FeMnSb in P6̄2m / PET-OMat-S (machine-learned potential) / atomic volume 15.8 Å³ per atom
Ru₂Si in P6₃/mmc, at a pressure of 3 GPa / PET-OMat-S (machine-learned potential) / atomic volume 13.3 Å³ per atom